Crystal & Space group & System & Theory & Remark & Fermi contact term for ⁶⁹Ga [MHz] & ⁶⁹Ga anisotropic hyperfine parameter b (A∥ = a + 2b) [MHz] \\
\hline
monoclinic InGaZnO4 & P2/m, No. 10 & substitutional Ir impurity at the Ga site, Ga and Zn ordered in rows, charge +1, spin 1/2, about Cs symmetry, nucleus: Ga with 5 O at 1.89 to 2.23 Å, 3.16 Å from the atom with the most spin & DD-PBE0 on HSE06 geometries & the isotropic part lacks core polarization & -10.7 & 0.33 \\